Calculated properties

r2SCAN+D3(BJ) predicts that InSeH in Pm, #6 has a CBM effective mass of 0.26 m0.
DFT-r2SCAN gives wolframite-type magnesium tungstate a CBM effective mass of 2.25 m0.
DFT-r2SCAN gives MgCdHg₂Se₄ (magnesium cadmium mercury selenide) in Pmm2, #25 a CBM effective mass of 0.06 m0.
DFT-PBEsol predicts that scandium niobate in P2₁2₁2, #18 has a CBM effective mass of 1.92 m0.